First-principles data

GeNbSe in C2/m; r2SCAN+rVV10; G-modulus: 74 GPa; Young modulus: 184 GPa
PdAlF6 (palladium aluminum fluoride) in P-1; DFT (r2SCAN); G-modulus: 40 GPa; Young modulus: 93 GPa
Nb-Fe-Os-Al compound NbFeOsAl in F-43m; DFT (r2SCAN); G-modulus: 140 GPa; Young modulus: 353 GPa
Bi2Ni5Co4S8 (bismuth nickel cobalt sulfide) in C2/m; r2SCAN+rVV10; G-modulus: 55 GPa; Young modulus: 142 GPa
KLiTlGaF6 in F-43m; DFT (r2SCAN); G-modulus: 22 GPa; Young modulus: 58 GPa
Lu2SCl4 in P-1; DFT (r2SCAN); G-modulus: 7 GPa; Young modulus: 18 GPa
Sc8As3Se4 in C2/m; DFT (r2SCAN); G-modulus: 54 GPa; Young modulus: 132 GPa
Pt7Ag5B2 in P31m; DFT (r2SCAN); G-modulus: 51 GPa; Young modulus: 141 GPa
Ti2Mo4CoAl in R-3m; DFT (r2SCAN); G-modulus: 78 GPa; Young modulus: 205 GPa
samarium pyrogermanate in P41212; DFT (r2SCAN); G-modulus: 51 GPa; Young modulus: 137 GPa
Nb-Zn-Al compound NbZn2Al in P4/mmm; DFT (r2SCAN); G-modulus: 93 GPa; Young modulus: 227 GPa
graphite monofluoride (CF); r2SCAN+rVV10; G-modulus: 62 GPa; Young modulus: 151 GPa
Co3Ni2CuTe2 (cobalt nickel copper telluride) in P3m1; DFT (r2SCAN); G-modulus: 14 GPa; Young modulus: 37 GPa
W-Ni-Pt compound WNiPt in Pnma; DFT (r2SCAN); G-modulus: 123 GPa; Young modulus: 323 GPa
Cu2ZnO4 in Fd-3m; DFT (r2SCAN); G-modulus: 70 GPa; Young modulus: 186 GPa
Y3RhSn2 in Pnma; DFT (r2SCAN); G-modulus: 34 GPa; Young modulus: 88 GPa
W2NiOsB2 (tungsten nickel osmium boride) in Pmn21; DFT (r2SCAN); G-modulus: 121 GPa; Young modulus: 325 GPa
Fe-Ni compound FeNi3 in P63/mmc; DFT (r2SCAN); G-modulus: 98 GPa; Young modulus: 255 GPa
Zn2(NH2)F3 in Pmn21; DFT (r2SCAN); G-modulus: 16 GPa; Young modulus: 44 GPa
Sc-Mg-Cu compound Sc5MgCu4 in P4/m; DFT (r2SCAN); G-modulus: 28 GPa; Young modulus: 74 GPa
TlIn6O9F3 in P1; DFT (r2SCAN); G-modulus: 50 GPa; Young modulus: 135 GPa
Ba-Pd-Ga compound Ba2PdGa in P21/m; DFT (r2SCAN); G-modulus: 6 GPa; Young modulus: 17 GPa
alpha-pentatantalum trisilicide in I4/mcm; DFT (r2SCAN); G-modulus: 146 GPa; Young modulus: 362 GPa
yttrium metaborate in Ibam; DFT (r2SCAN); G-modulus: 65 GPa; Young modulus: 171 GPa
GaTi2CO2 in R-3m; DFT (r2SCAN); G-modulus: 96 GPa; Young modulus: 225 GPa
CuZn2GaTe4 (copper zinc gallium telluride) in Pc; DFT (r2SCAN); G-modulus: 26 GPa; Young modulus: 67 GPa
copper diphosphide in P21/c; r2SCAN+rVV10; G-modulus: 60 GPa; Young modulus: 151 GPa
LaCuO3 in R-3c; DFT (r2SCAN); G-modulus: 68 GPa; Young modulus: 180 GPa
Nb-Ru-Au compound NbRuAu in Pmma; DFT (r2SCAN); G-modulus: 51 GPa; Young modulus: 140 GPa
Ni8PdPt3Ir4O32 in Pmm2; DFT (r2SCAN); G-modulus: 77 GPa; Young modulus: 203 GPa
Rh-In-Ga compound Rh2InGa in P4/mmm; DFT (r2SCAN); G-modulus: 75 GPa; Young modulus: 198 GPa
KBa4GaAs2Te3 in P21/c; r2SCAN+rVV10; G-modulus: 14 GPa; Young modulus: 36 GPa